DFT results

crystal & symmetry & theory & formation energy from the elements [eV per atom] \\
\hline
orthorhombic YCuAl₂ & Cmcm, orthorhombic & r2SCAN & -0.50 \\